Calculated properties

With DFT-LDA, we obtain for BiSbTe2Se (space group R3m, #160) a cell volume per atom of 29.5 Å3/atom.